DFT results

Re (P63/mmc), free-standing 0.97 nm diameter [2-1-10] nanowire, 14 atoms per repeat, 300 K, current along the wire
functional: PBEsol + non-self-consistent spin-orbit coupling on rescaled r²SCAN geometries
remark: not checked against measurements
ballistic conductance (Fermi level shifted by -0.2 eV): 12.5 G₀
ballistic conductance (Fermi level shifted by -0.1 eV): 11.6 G₀
ballistic conductance (Fermi level shifted by +0.1 eV): 12.5 G₀
ballistic conductance (Fermi level shifted by +0.2 eV): 11.9 G₀

vanadium disilicide (P6_222), free-standing [2-1-10] nanowire (d = 1.17 nm), 39 atoms per repeat, as V13Si26, 300 K, current along the wire
functional: RPBE on rescaled r²SCAN geometries
remark: not checked against measurements; partly reconstructed from the ideal cut
ballistic conductance: 3.37 G₀
ballistic conductance per cross-sectional area: 0.237 ×10¹⁵ S/m²
ratio to the bulk's ballistic conductance per area: 0.570
ratio to the bulk's conductivity (at the same constant relaxation time): 0.518
share of the ballistic conductance in the majority spin channel: 44 %

Pt2Al3 (P-3m1), free-standing 0.58 nm diameter [2-1-10] nanowire, 7 atoms per repeat, as Al4Pt3, 300 K, current along the wire
functional: PBEsol on rescaled r²SCAN geometries
remark: not checked against measurements; functionals differ widely on its moments
ballistic conductance: 4.99 G₀
ballistic conductance per cross-sectional area: 1.46 ×10¹⁵ S/m²
ratio to the bulk's ballistic conductance per area: 3.02
ratio to the bulk's conductivity (at the same constant relaxation time): 1.96